Computed values

When monoclinic Ag$_{5}$F (Cm) is calculated with r2SCAN, the Ag 4d electron count per atom (filled states) is 9.9, the occupied Ag 4d band center relative to the Fermi level is -4.37 eV, the F 2p electron count per atom (filled states) is 5.7 and the occupied F 2p band center relative to the Fermi level is -4.96 eV.

We ran r2SCAN+U on rhombohedral CeUO$_{4}$ (R$\bar{3}$m) and found that its U 5f electron count per atom (filled states) is 2.5, its band center ε_5f − E$_{VBM}$ of occupied U states is -3.08 eV, its O 2p electron count per atom (filled states) is 4.7 and its band center ε_2p − E$_{VBM}$ of occupied O states is -4.54 eV.